Simulation summary

With r2SCAN, we obtain for a vacancy on the oxygen sublattice next to yttrium-site zirconium (V$_{O}$–Zr$_{Y}$) in cubic Y$_{2}$O$_{3}$ (Ia-3) (Y site (6 × O, 2.25–2.33 Å), q = -1) (remark: the ground state's spin is unsure; the vacancy's electrons may be shared out unevenly) a Q_O (Bader, single atom at r = 3.1 Å from the defect centre) of -1.44 e, a Q_Y (Bader, single atom at r = 3.2 Å from the defect centre) of 1.63 e, a Q_O (Bader, single atom at r = 3.4 Å from the defect centre) of -1.48 e, a Q_Y (Bader, single atom at r = 3.5 Å from the defect centre) of 2.19 e, a Q_O (Bader, single atom at r = 3.6 Å from the defect centre) of -1.49 e and a Q_O (Bader, single atom at r = 3.7 Å from the defect centre) of -1.48 e. With harmonic transition-state theory on RPBE//rev-vdW-DF2, we obtain for the reaction O$_{2}$* → 2 O* on Rh(111) precovered with 1.9 MeCp per nm² (in-plane cell area 1.57 nm²) a base-10 logarithm of the forward reaction rate constant in s⁻¹ at 200 °C of 12.1, a base-10 logarithm of the forward reaction rate constant in s⁻¹ at 300 °C of 12.3, a base-10 logarithm of the forward reaction rate constant in s⁻¹ at 400 °C of 12.4 and a log10 of the site-normalized backward rate constant in s⁻¹ at unit coverages, 300 °C of -9.7. Calculations on interstitial phosphorus (P$_{i}$) diffusion in Ni$_{2}$Al$_{3}$ (P-3m1) (ground state P_Al with the Al atom pushed out, fast direction lying in (001), p(PH$_{3}$) = p(H$_{2}$) = 1 bar, infinite dilution, compound formation suppressed) with PBEsol + harmonic transition-state theory on rescaled r²SCAN geometries and vibrations (remark: not checked against measurements; one saddle of the network is mostly a move of host atoms, with an assumed prefactor) yield a log10 permeability in atoms/(m·s) at 100 °C of 5.1 and a log10 permeability in atoms/(m·s) at 400 °C of 13.2. With r²SCAN-D4//ωB97X-D3(BJ), we obtain for the gas-phase proton-transfer reaction WO(OH)Cl3 + H2O → WO(OH)2Cl2 + HCl (remark: the same calculation in ωB97M-V missed its lab check on transition metals' reaction enthalpies) a H(products) − H(reactants) at 298 K of -7.5 kJ mol⁻¹.